Calculated properties

With DFT (LDA), we obtain for ZnVO2S [P4/mmm, no. 123] (remark: doubtful) a spin polarization around the Fermi energy of 19.77 %.
Calculations on In7GaAs8 [Pmm2] with DFT (PBE) (remark: doubtful: it includes the strain energy of another functional's geometry) yield an E_f of -0.25 eV atom⁻¹.